Simulation summary

crystal & space group & theory & result & measured \\
\hline
NaPtI4 & C2/m & HSE06 hybrid DFT & calculated band gap Eg 0.65 eV & - \\
La2Hf2O7 & Cmc2_1 & r2SCAN meta-GGA & bulk modulus under hydrostatic loading 106 GPa & - \\
BaPt6Ga4 & P-6m2 & r2SCAN meta-GGA & spectral width of the hyperbolic regime 0.00 eV; mean imaginary part of the interband dielectric function from 800 to 2500 nm 31 & - \\
La2InGa4Al3 & P-4m2 & r2SCAN meta-GGA & nearest-neighbour bond length d(Ga–Al) 2.49 angstrom; nearest-neighbour bond length d(In–Ga) 2.71 angstrom; nearest-neighbour bond length d(La–Ga) 3.36 angstrom & - \\
GdI3 & R-3 & r²SCAN+rVV10 & E_hull 0.0 meV/atom; cohesive energy of the solid 3.76 eV/atom; D_calc 5.20 g/cm^3; energy of formation including the spin-orbit interaction -1.577 eV/atom & formation enthalpy -147.6 kcal/mol, or -1.6 eV/atom (298 K); GdI3 (R-3): density 5.2 g/cm³ (single crystal, Ce-doped) \\
CsRb2LiO2 & Pnnm & HSE06 hybrid DFT & calculated band gap Eg 3.03 eV & - \\
BaSnPoO6 & P312 & r2SCAN meta-GGA & electron density-of-states effective mass 0.61 m0; effective conduction band density of states (300 K) 1.2e+19 cm^-3; spacing of the two lowest CBs 3.66 eV; hole mass 5.1 m0; density-of-states mass md* for holes 20 m0; Nv at room temperature 2.2e+21 cm^-3 & - \\
Fe2Pd7Pt2 & P-1 & r2SCAN meta-GGA & saturation magnetisation μ_0M_s 0.71 T; spin polarization P at the Fermi energy -54 % & - \\
SrCa2Mg2 & P2_1/m & r2SCAN meta-GGA & formation enthalpy -0.03 eV/atom & - \\
Na2CeYO4 & P2/m & r²SCAN+U shifted to the HSE06 gap & RI (long-wavelength limit) 1.84; ε∞ 3.37; 589 nm refractive index 1.87; long-wavelength Δn 0.113; birefringence value (Δn) at λ = 589 nm 0.129; Abbe number 26 & - \\
Fr3TlCl4 & P2/c & r²SCAN+rVV10 & E_hull 58 meV/atom; D_calc 5.15 g/cm^3; energy of formation including the spin-orbit interaction -1.924 eV/atom & - \\
Hg2Ni2SF6 & Fd-3m & r²SCAN+U & largest magnetic moment from the spin density integrated over an atomic sphere 1.76 Bohr magnetons; splitting between spin-up and spin-down bands averaged over the top 1 eV of filled states 0.040 eV; average spin splitting within 1 eV above the conduction band minimum 0.001 eV; energy of the lowest competing magnetic order relative to the lowest altermagnetic order 0.3 meV per magnetic atom & - \\
SrPtCuAs2 & P4/nmm & r2SCAN meta-GGA & nearest-neighbour bond length d(Pt–As) 2.52 angstrom; nearest-neighbour bond length d(Cu–As) 2.55 angstrom; nearest-neighbour bond length d(Sr–Cu) 3.32 angstrom & - \\
C7H12ClNO6 & P-1 & r²SCAN+rVV10 & effective mass of electrons 4.20 m0 & - \\
Y3Au4Zn7 & C2/m & r2SCAN meta-GGA & optical dielectric constant (real part, 633 nm) -11; imaginary relative permittivity (2nk) at 633 nm 17 & - \\
Rb4CaU3S12 & Im-3m & r²SCAN+rVV10 & valence-band separation Ev1 − Ev2 0.00 eV & - \\